Computed values

| crystal | space group | theory | DOS effective mass of electrons mde [m_0] | electron effective mass in the lightest direction [m_0] | effective electron mass mn* in the direction of largest mass [m_0] | energy of the next band above the CBM at the same k-point, relative to the CBM [eV] | valence-band DOS effective mass [m_0] | effective hole mass mh* along the direction of smallest mass [m_0] |
|---|---|---|---|---|---|---|---|---|
| iron dioxide | Ima2 | r²SCAN | 3.861 | 0.791 | 8.685 | 0.00 | 2.67 | 1.158 |